| formula | space group | system | theory | theoretical electronic band gap [eV] |
|---|---|---|---|---|
| ordered Ge0.5Si2.5N4 | I-4, #82 | biaxial ε_∥ = +3%, (001) plane | HSE06@PBE | 4.81 |
| PtSe2 | - | 2D form | DFT-PBEsol | 1.36 |